Simulation summary

Crystal; Space group; Method; Result
NbO2F; Cc; r2SCAN; "elastic constant C11 55.0 GPa; elastic constant C12 -32.9 GPa; elastic constant C13 4.2 GPa; elastic constant C22 78.7 GPa; elastic constant C23 28.9 GPa; elastic constant C33 131 GPa"
Sn2Au7Ge2; #12; r2SCAN; D(EF) 0.37 per eV per atom
PuIn2CsCl6; #5; r2SCAN+U; E_f -1.81 eV/atom
Sc12ZrAl3; P4/mmm; r2SCAN; "plasma energy 1.63 eV; √⟨v_F²⟩ 1.64 ×10⁵ m/s; ρλ 33.8 ×10⁻¹⁶ Ω m²; plasma frequency along the direction where it is lowest 1.52 eV; maximum plasma frequency 1.68 eV; ρλ product along the best axis 30.7 ×10⁻¹⁶ Ω m²"
CuLi2SbS4; #121; HSE06; calculated band gap 1.91 eV
UMn2Na3Te6; #12; r2SCAN+rVV10; "absolute local spin moment on Mn including SOC 4.45 Bohr magnetons; absolute local spin moment on U including SOC 1.73 Bohr magnetons; net spin moment μS from a spin-orbit calculation 10.97 μB per formula unit"
SnCd2Br6; #12; r2SCAN+rVV10; effective mass of electrons 0.57 m_0
MgAg4F6; #128; r2SCAN; "number of 4d electrons per silver atom in filled states 9.9; occupied Ag 4d band center relative to the valence band maximum -1.04 eV; number of 2p electrons per fluorine atom in filled states 5.7; occupied F 2p band center relative to the valence band maximum -3.53 eV"
Y3Pd8Au; R3m; r2SCAN; "bare conduction-electron plasma energy Ep 3.17 eV; smallest principal Drude plasma energy ħω_p 2.87 eV; lowest plasmon energy 9.36 eV; solar absorptance at zero transmittance 41 %; T_vis of a 10 nm film 21 %; width of the energy range where the principal components of Re ε differ in sign 0.00 eV"
RhMg2LaSr; #123; r2SCAN; "real relative permittivity (n² − k²) at 633 nm 1.8; imaginary part of the dielectric function at 633 nm 9.6"
MoW2Te2Se4; #156; r2SCAN+rVV10; valence-band hole effective mass within the ab plane 0.59 m_0
Zn2HfSc2; #63; r2SCAN; "average atomic basin volume of scandium from Bader analysis 13.1 Å3; average atomic basin volume of hafnium from Bader analysis 22.9 Å3; average atomic basin volume of zinc from Bader analysis 23.3 Å3"
GaNiFe2; #139; r2SCAN; "nearest-neighbour spacing d(Fe–Fe) 2.49 angstrom; shortest Ni–Ga distance 2.49 angstrom"
Ac4BiTe3; I4/mmm; r2SCAN+rVV10; "shortest Bi–Ac distance 3.35 angstrom; shortest Ac–Te distance 3.36 angstrom"
Ag6Sr2P5; #139; r2SCAN; "imaginary part of the dielectric constant due to interband transitions at 3 eV 9.7; imaginary part of the dielectric constant due to interband transitions at 5 eV 8.5"
Ga3Pt4MnCa2; #115; r2SCAN; "plasma energy 2.70 eV; √⟨v_F²⟩ 3.84 ×10⁵ m/s; ρλ 27.7 ×10⁻¹⁶ Ω m²; plasma frequency along the direction where it is lowest 2.37 eV; maximum plasma frequency 2.86 eV; ρλ product along the best axis 24.9 ×10⁻¹⁶ Ω m²"
GaFe3Zr2; #194; r2SCAN; "number of 4p electrons per gallium atom in filled states 2.7; occupied Ga 4p band center relative to the Fermi level -2.99 eV"
NpAuSr2S5; #36; r2SCAN; E_f -1.68 eV/atom
Al4InZn3Sr2; #115; r2SCAN; "imaginary part of the dielectric constant due to interband transitions at 0.5 eV 32; imaginary part of the dielectric constant due to interband transitions at 0.75 eV 22; imaginary part of the dielectric constant due to interband transitions at 1 eV 14; imaginary part of the dielectric constant due to interband transitions at 1.25 eV 13; imaginary part of the dielectric constant due to interband transitions at 1.5 eV 20; imaginary part of the dielectric constant due to interband transitions at 2 eV 26"
Li2Cu2NpSe4; C2/m; r2SCAN; "avg. Bader charge (Li) 0.91 e; avg. Bader charge (Cu) 0.34 e; avg. Bader charge (Np) 1.83 e; avg. Bader charge (Se) -1.08 e"
AgNi3Zr8; #123; r2SCAN; "logarithmic volume derivative of the magnetic moment 5.76; bulk modulus 119 GPa"
K2SrNiN6O12; #202; r2SCAN+U shifted to the HSE06 gap; "photon energy at which the direct absorption coefficient reaches 10 μm⁻¹ 5.25 eV; direct absorption coefficient at 589 nm 0.00 per μm; photovoltaic efficiency limit of a 0.5 μm film from direct optical transitions 0.1 %"
C22H28Cd3N2O14P2; P-1; r2SCAN+rVV10; "elastic constant C44 13.8 GPa; elastic constant C55 15.6 GPa; elastic constant C66 27.5 GPa; elastic constant C14 -6.3 GPa; elastic constant C15 -13.7 GPa; elastic constant C16 22.5 GPa"
FrMgAlF6; Imma; r2SCAN; electronic band gap at the r2SCAN level without SOC 7.77 eV